1. Nb<sub>2</sub>Mo<sub>2</sub>CN<sub>3</sub> [P3m1], uniaxial ε_[0001] = +2.4%, ε<sub>⊥</sub> = 0: PBEsol electronic density of states near the Fermi level (within about 0.2 eV) 0.363 states/eV per atom, energy difference ΔE with respect to the unstrained lattice 12.46 meV atom⁻¹, axial stress under uniaxial loading (tensile positive) 16.16 GPa